Computed values

crystal	system	theory	remark	NQCC C_Q for ¹⁷O [MHz]	electric field gradient asymmetry parameter
low-density a-InGaZnO4 (ρ = 4.75 g/cm³)	O atom (bonded to 3 In and 1 Ga; 2.61 Å from the defect) at interstitial H (charge -1; as H on metal; nearest metals Ga at 1.7 Å, In at 2.0 Å, In at 2.4 Å, In at 3.2 Å and Ga at 3.4 Å)	r2SCAN meta-GGA	such values missed their lab check; a learned potential made the glass; usually not the lowest form at this charge	1.77	0.80